DFT results

Formula & Space group & Theory & V/N [Å³/atom] \\
\hline
Ca$_{2}$Pd$_{2}$Al & Immm & DFT (r2SCAN) & 21.8 \\